Q: What does PBEsol give for Lu3S2 (space group R-3m)?
A: The formation enthalpy is -1.6 eV atom⁻¹.

Task: estimate the SevenNet-l3i5 (machine-learned potential) result for the calcium aluminum oxide Ca2Al2O5 (space group Fmmm).
Answer: mean atomic volume 12 A^3/atom

Q: What does PET-OMat-S (machine-learned potential) give for Ag2Cu3Zn intermetallic (space group P4/mmm)?
A: The formation enthalpy is 0.0 eV atom⁻¹.

Task: estimate the LDA (VWN)+SOC result for MgTi2Cr intermetallic (space group P4/mmm).
Answer: density of electronic states g(E) within roughly 0.2 eV on either side of the Fermi level 1.094 states/eV per atom and average v_F 1.947 10⁵ m/s